Simulation summary

A neutral Sb-site vacancy (V_Sb) (next to 2 Al, 2 Ga and 4 Sb) in ordered Ga1.5Al0.5NSb [P1] (32-atom cell) was studied in r²SCAN, where its avg. 1NN radial relaxation around the defect (+ outward, − inward) equals -0.150 Å and its largest host-atom relaxation distance equals 1.719 Å.